First-principles data

[DFT (r2SCAN)] nitrogen vacancy (V_N) in the vicinity of the SiO₂/GaN(1-100) interface, GaN side of interface 1, depth 1.7 Å, 4 Ga first neighbours (remark: one site in one model; the defect moves or rebonds away from this site; its rebonding leaves an atom further out short of a bond; the same calculation in HSE06 missed its lab check): effective correlation energy U (negative for negative-U behavior), charge state +1 = 3.58 eV
[hybrid DFT (HSE06)] O vacancy near the interface of nitrided SiO2 on 4H-SiC(11-20), layer: amorphous SiO₂, distance from interface 1: 2.6 Å, bonded atoms: 2 Si (remark: one site in one model; its rebonding leaves an atom further out short of a bond; not converged with the cell's size; a charge may be bound only by the small cell; this method missed its lab check): effective correlation energy U (negative for negative-U behavior), charge state +1 = -2.26 eV
[TASK] Ge vacancy defect near the (001) Ge/SiO₂ interface, Ge side of interface 1, 3.4 Å in, site bound to 4 Ge (remark: one site in one model; a nearby site is lower; a lower state of another sort isn't counted; not converged with the cell's size; the same calculation in HSE06 missed its lab check): effective correlation energy U (negative for negative-U behavior), charge state 0 = 0.01 eV, effective correlation energy U (negative for negative-U behavior), charge state -1 = 0.38 eV
[hybrid DFT (HSE06)] an O vacancy near the interface of orthorhombic HfO2(100) on amorphous Al2O3, 1.3 Å into the amorphous Al2O3 from interface 1, at a site bonded to 3 Al (remark: one site in one model; includes a wider rearrangement of the stack; not converged with the cell's size; a lower structure may be missing; this method missed its lab check): effective correlation energy U (negative for negative-U behavior), charge state +1 = -1.22 eV